Computed values

crystal; symmetry; case; method; remark; result
diamond-cubic Ge; Fd-3m; interstitial Co, at the measured lattice, charge +1, spin 1, about Td symmetry, nucleus: Ge with 4 Ge at 2.45 Å, 4.69 Å from the atom with the most spin, mean of 12 alike; DD-PBE0 on HSE06 geometries; -; net spin on the atom (in its Voronoi cell) 0.009 electrons
Al2O3 on (0001)-oriented GaN; -; "Ga atom (bonded to 1 H at 1.64 Å and 3 N at 1.94 to 1.97 Å; bonded to the added H; 0.9 Å into the GaN from the interface at the Ga face (0001) of GaN) at an O vacancy with added 2 H (charge 0; 0.7 Å into the amorphous Al2O3 from the interface at the Ga face (0001) of GaN) in a stack"; r2SCAN ΔSCF on HSE06 geometries; "atoms' shifts narrowly missed their lab check; one small model of the interface; the glass has partly ordered"; core-level Ga 2p binding-energy shift (relative to the same atom without the defect) 0.04 eV
amorphous In-Ga-Zn oxide (In:Ga:Zn = 1:2:1); -; O atom (neighbours Ga at 1.82 Å (which has 4 O), Ga at 1.94 Å (5 O), In at 2.05 Å (5 O)), defect-free, quenched sample 7; LAK ΔSCF on r2SCAN geometries; "not checked against measurements; a learned potential made the glass"; core-level O 1s binding-energy shift (relative to its element's mean in the defect-free film) -0.14 eV
ZnSe; F-43m; pure shear stress on the (111) plane in the [11-2] direction; DFT-r2SCAN; -; distance between the Zn-Se neighbours that the load stretches most (at 59.5% shear strain) 2.649 Å
HfO2:(Sr,Mo) in the polar Pca2₁ phase, on 3.12% and 3.12% of cation sites respectively; -; 0 GPa, Hf30SrMoO64 quasirandom supercell, single configuration; DFT-PBEsol; not checked against measurements; "lattice constant a 5.242 Å; lattice constant b 5.032 Å; lattice constant c 5.059 Å"
wurtzite AlN; P63mc; Sc on Al's site next to interstitial H, charge -1, atom: Sc with 1 H at 1.83 Å and 4 N at 2.07 to 2.12 Å, part of the defect; DFT-r2SCAN; -; Bader charge of Sc (ground state) 1.83 e
Al(C2H5)2Cl* → Al(C2H5)Cl* + C2H5* on Al-terminated Ni2Al3(10-11); -; -; harmonic transition-state theory on r2SCAN+rVV10//rev-vdW-DF2; the same calculation in rev-vdW-DF2 missed its lab check on barriers; "log10 of the forward rate constant in s⁻¹ (200 °C) 10.0; log10 of the forward rate constant in s⁻¹ (300 °C) 10.3; log10 of the forward rate constant in s⁻¹ (400 °C) 10.6; log10 of the backward rate constant in s⁻¹ (300 °C, per site at unit coverages) 6.7; log10 of the reaction probability per collision from the gas (300 °C) 0.0"
regular O atom near the interface of amorphous Al2O3 on SnO(001); -; 6.0 Å into the amorphous Al2O3 from interface 1, total charge +1, reaction: O-H → H on another O, sought towards the channel's middle; r2SCAN+rVV10; "one path at one site in one model; the products have a lower arrangement; only H's modes are counted; not checked against measurements"; "zero-point correction to the forward barrier (with hydrogen) -0.127 eV; zero-point correction to the forward barrier (with deuterium) -0.090 eV; zero-point correction to the reverse barrier (with hydrogen) -0.138 eV; zero-point correction to the reverse barrier (with deuterium) -0.098 eV; zero-point correction to the reaction energy (with hydrogen) 0.011 eV; zero-point correction to the reaction energy (with deuterium) 0.008 eV"
HfZrO4; Pc; Y on Hf's site, polar orthorhombic phase, Hf and Zr in alternate (001) planes, charge +1, spin 1, about C1 symmetry, nucleus: O with 2 Hf at 2.14 to 2.20 Å, 1 Zr at 2.32 Å and 1 O at 2.36 Å, with the most spin; r2SCAN on HSE06 geometries; "a lower, rearranged state exists; the defect's images may have set the spin's place"; "quadrupole coupling eQVzz/h of ¹⁷O -8.37 MHz; net spin on the atom (in its Voronoi cell) 0.569 electrons"
aqueous conversion of [Cu(C10H13N2O8)]⁻ (distorted octahedral, doublet, ligand bound by 2 amine N and 4 carboxyl O, protonated at carboxyl O) to [Cu(C10H13N2O8)(H2O)]⁻ (octahedral, doublet, ligand bound by 2 amine N and 3 carboxyl O, protonated at carboxyl O); -; "balanced by liquid water; ligand, in any protonation state: ethylenediaminetetraacetate"; PBE0-D3(BJ)/SMD//B3LYP-D4 with no outer waters; not checked against measurements; standard Gibbs energy change at 25 °C 10.2 kJ/mol
OsAl; Pm-3m; antisite disorder, long-range order parameter 0.75, where 1 is ordered and 0 random, begun with parallel moments; r2SCAN on PBEsol geometries; "this functional tends to overestimate metals' moments; relaxed without spin"; "density of states at the Fermi level 0.48 states/(eV atom); energy above the perfect crystal 0.113 eV/atom"
•Si≡Si3 defect near the HfSiO4/Si(001) interface; -; 0.5 Å into the Si from interface 2, the lower (001) face of Si against HfSiO4, total charge 0, reaction: Si-Cl + H2O → Si-OH + HCl; DFT-r2SCAN; "one path at one site in one model; more than one step, with one saddle converged; only H's modes are counted; not checked against measurements"; "zero-point correction to the forward barrier (with hydrogen) -0.133 eV; zero-point correction to the forward barrier (with deuterium) -0.094 eV; zero-point correction to the reverse barrier (with hydrogen) -0.018 eV; zero-point correction to the reverse barrier (with deuterium) -0.013 eV; zero-point correction to the reaction energy (with hydrogen) -0.115 eV; zero-point correction to the reaction energy (with deuterium) -0.081 eV"
Li at the bcc Mo Σ9 (114)[1-10] symmetric tilt GB; -; solute on the Mo site 2.1 Å away from the interface plane, boundary area of 0.84 nm² per solute atom; DFT-r2SCAN; this method missed its lab check; segregation energy from a substitutional site in bulk Mo (negative if bound) -0.20 eV
elementary step RuF5* + AlCl2* → RuF4* + AlCl2F* on Al/Ru-terminated RuAl(110); -; -; r2SCAN+rVV10//rev-vdW-DF2; "this method puts whole depositions too far uphill; the energy of spin polarization is rev-vdW-DF2's; the slab's lower magnetic state isn't used"; reaction energy (each species adsorbed separately) -1.75 eV
amorphous InGaZnO_x (In/Ga/Zn molar ratio 1/3/6); -; "Zn atom (bonded to 4 O; 3.05 Å from the defect) at interstitial H (charge -1; as H on metal; nearest metals Zn at 1.7 Å, Zn at 1.7 Å, Zn at 3.1 Å, Zn at 3.1 Å and Zn at 3.3 Å)"; DFT-r2SCAN; "such values missed their lab check; a learned potential made the glass; usually not the lowest form at this charge"; "quadrupole coupling C_Q of ⁶⁷Zn 19.6 MHz; field-gradient asymmetry η 0.42"
one sulfur atom introduced into the amorphous Ta4N5 structure; -; in one cell, at the highest saddle of the easiest endless path, with nearby atoms N 1.96, Ta 2.40, Ta 2.46, Ta 2.47, Ta 2.76 Å away, without zero-point energy; RPBE on rescaled r2SCAN geometries; "not checked against measurements; a most stable site has a host atom moved to another place, and a lower one may have been missed; for H in metallic glasses such barriers are mostly above the measured ones; a learned potential made the glass"; activation energy of diffusion 3.45 eV
β-Si3N4(0001) (NH2: 6.0 nm⁻², NH: 6.0 nm⁻²); -; "band of the rock of CH3 bonded to N (mixed with the antisymmetric N-C stretch of CH3 bonded to N; the 2nd highest in wavenumber of 3 such; 2 modes per cell) at the reacting site after the step N-H* + HfCp(NMe2)3 → N-Hf(C5H5)(NMe2)2* + HNMe2, simulation cell of 1.5 nm²"; r2SCAN+rVV10; "such values missed their lab check in r2SCAN+rVV10; the product may have lower forms"; "harmonic wavenumber of the band's lowest mode 1150 cm-1; harmonic wavenumber of the band's highest mode 1157 cm-1"
amorphous In-Ga oxide (In:Ga = 1:5); -; O atom (neighbours Ga at 1.79 Å (which has 4 O), Ga at 1.93 Å (5 O), In at 2.17 Å (6 O)), defect-free, quenched sample 3, rearranged to a lower form, 1 eV broadening, energy scale calibrated to ZnO's measured peak; r2SCAN with a full core hole; "not checked against measurements; a learned potential made the glass"; "peak cross-section of the O K-edge absorption (1st of 3 peaks) 1.31 Mb; peak cross-section of the O K-edge absorption (2nd of 3 peaks) 0.78 Mb; peak cross-section of the O K-edge absorption (3rd of 3 peaks) 0.70 Mb"
dissociation of adsorbed CCHCH2O into adsorbed CH2CHC and O on Pt(111); -; -; RPBE//rev-vdW-DF2; not checked against measurements; reaction energy (each species adsorbed separately) 0.06 eV
SnS2-supported HfSSe layer (Se-Hf-S bottom to top) under the AbC AcB → AbC BaC sliding transition; -; registry given bottom first, anions in caps, strained to a shared lattice constant a; optB86b-vdW; "not checked against measurements; sensitive to the choice of valence shells"; "interlayer binding energy (in AbC BaC stacking) 20.86 meV/Å²; sliding barrier (out of AbC BaC stacking) 18.88 meV per unit cell; sliding barrier per area (out of AbC BaC stacking) 1.619 meV/Å²; sliding barrier (out of AbC AcB stacking) 11.09 meV per unit cell; peak interlayer shear stress (out of AbC BaC stacking) 368 MPa"
h-BN; P63/mmc; Mg on B's site next to N on B's site, at the measured lattice, charge +2, spin 1/2, about C1 symmetry, nucleus: N with 3 N at 1.27 to 1.36 Å, part of the defect, 4.04 Å from the atom with the most spin; r2SCAN on HSE06 geometries; in a test radical the isotropic part was over 25% off the all-electron value; "isotropic ¹⁴N hyperfine coupling a -0.52 MHz; axial ¹⁴N hyperfine coupling b (A∥ = a + 2b) -0.43 MHz"
alpha-Al2O3; R-3c; gallium–oxygen defect pair (Ga_Al–O_i), charge +1, spin 1/2, about C1 symmetry, nucleus: O with 1 O at 1.32 Å and 2 Al at 1.88 to 2.03 Å, 1.32 Å from the atom with the most spin; DD-PBE0 on HSE06 geometries; -; "isotropic ¹⁷O hyperfine coupling a -30.2 MHz; axial ¹⁷O hyperfine coupling b (A∥ = a + 2b) -53.4 MHz; quadrupole coupling eQVzz/h of ¹⁷O -14.8 MHz; net spin on the atom (in its Voronoi cell) 0.270 electrons"
Me-amd adsorbed on Ru(10-15) precovered with 17.7 Si per nm²; -; 1.35 nm² cell, Me-amd: N,N'-dimethylacetamidinate; r2SCAN+rVV10//rev-vdW-DF2; "the same calculation in rev-vdW-DF2 missed its lab check on clean surfaces; the surface itself rearranges; the layer rearranges into a lower form than its reference; the layer is metastable"; "formation energy (against CH4(g), NH3(g) and H2(g)) 2.45 eV; change in adsorption energy from the clean surface (positive if weaker) 0.22 eV"
first transition state in the aqueous cleavage of the Ge-O bond of Ge(OH)3-OSiH3 (a cluster model of SiGe's oxide) by acid hydrolysis with H3O⁺; -; "2 further explicit waters, etchant at 1 mol/L, associative path; at this point: Ge-O forms and H transfer"; ωB97M-V/SMD//B3LYP-D4; -; "Ge-O Wiberg bond order (bond to the leaving group) 0.67; intrinsic atomic orbital charge on the central Ge 1.77 e; intrinsic atomic orbital charge on the leaving O -0.96 e; Ge-O Wiberg bond order (forming bond) 0.14"